Computed values

tetragonal Ni6MnAs [P4/mmm, #123] / DFT (r2SCAN) / magnetic polarization (J = μ_0M) from r2SCAN 0.91 T / self-consistent r2SCAN anisotropy field -0.5 T / (BH)max upper limit (r2SCAN, self-consistent) 0 kJ/m³ / magnetic hardness parameter κ (self-consistent r2SCAN) 0.00
C40 vanadium disilicide / DFT (r2SCAN) / magnetic polarization (J = μ_0M) from r2SCAN 0.05 T
tetragonal Co3Fe2Mn [P4/mmm, #123] / DFT (r2SCAN) / magnetic polarization (J = μ_0M) from r2SCAN 2.37 T
NiAs-type iron monoantimonide / DFT (r2SCAN) / magnetic polarization (J = μ_0M) from r2SCAN 0.00 T
trigonal Al2Fe3Ge [P-3m1, #164] / DFT (r2SCAN) / magnetic polarization (J = μ_0M) from r2SCAN 0.00 T
rhombohedral VTi3Se6 [R-3, #148] / DFT (r2SCAN) / magnetic polarization (J = μ_0M) from r2SCAN 0.06 T
rhombohedral FeY [R-3m, #166] / DFT (r2SCAN) / magnetic polarization (J = μ_0M) from r2SCAN 0.41 T
rhombohedral Al5Mn [R-3c, #167] / DFT (r2SCAN) / magnetic polarization (J = μ_0M) from r2SCAN 0.00 T
tetragonal Ga2Mn5Si [I4/mmm, #139] / DFT (r2SCAN) / magnetic polarization (J = μ_0M) from r2SCAN 0.76 T
L10 NiCo / DFT (r2SCAN) / magnetic polarization (J = μ_0M) from r2SCAN 1.42 T
tetragonal molybdenum iron boride (Mo2FeB2) [P4/mbm, #127] / DFT (r2SCAN) / magnetic polarization (J = μ_0M) from r2SCAN 0.00 T
rhombohedral RhZnF6 [R-3, #148] / DFT (r2SCAN) / magnetic polarization (J = μ_0M) from r2SCAN 0.12 T